Computed values

| formula | system | method | surface energy per unit area [J/m^2] |
|---|---|---|---|
| stumpflite (PtSb) | (0001) surface | PBE | 0.63 |